Sc3CoNi2 [P4/mmm] by DFT-r2SCAN (remark: doubtful; without LO-TO splitting) => top optical phonon 279 cm-1
Zn₄CdSe₂Te₃ [R3m, rhombohedral], uniaxial strain ∥ [11̄00]: -2% by PET-OMat-S (machine-learned potential) (remark: without LO-TO splitting) => top optical phonon 213 cm-1